Simulation summary

Mo₄GaGeC₂ (space group P6̄m2, No. 187) was studied in PBEsol, where its atomic volume equals 13.0 Å^3/atom.
yttrium oxide (YO₂) (space group P1̄, No. 2) was studied in r2SCAN, where its DOS within ~0.2 eV of E_F equals 0.484 states/eV per atom.
intermetallic BaMgAg (space group P6̄m2, No. 187) was studied in PBEsol, where its elastic stiffness coefficient c13 equals 20.23 GPa, its elastic stiffness coefficient c33 equals 25.93 GPa, its elastic stiffness coefficient c44 equals 12.20 GPa, its direction-averaged Drude plasma frequency equals 4.230 eV, its Drude plasma frequency for light polarized in the basal plane equals 4.633 eV and its intraband plasma energy for polarisation parallel to the c axis equals 3.279 eV.
Within r2SCAN, hafnium tantalum titanium nitride (Hf₂TaTiN₂) (space group Amm2, No. 38) (lattice parameters set to Hf₂ZrTiN₂ values) is found to have a mean distance to the closest neighbouring atom of 2.178 angstrom and an average of the 3 shortest interatomic distances from the Ta site of 2.223 angstrom.